{"formula": "wurtzite AlN", "sg": "P63mc", "case": "C on N's site next to a vacancy of N, charge +3, spin 1/2, about Cs symmetry, nucleus: Al with 3 N at 1.88 to 1.89 Å and 1 C at 1.93 Å, 1.93 Å from the atom with the most spin", "xc": "DD-PBE0 on HSE06 geometries", "²⁷Al quadrupolar coupling constant [MHz]": -3.78, "integrated spin magnetization in the atom's Voronoi volume [electrons]": 0.003}
{"formula": "α-Al2O3", "sg": "R-3c", "case": "tungsten interstitial defect, charge +1, spin 1/2, about Ci symmetry, nucleus: Al with 6 O at 1.83 to 1.98 Å, 3.68 Å from the atom with the most spin, mean of 2 alike", "xc": "DD-PBE0 on HSE06 geometries", "remark": "the sign means little, as η is near 1", "²⁷Al quadrupolar coupling constant [MHz]": -3.03}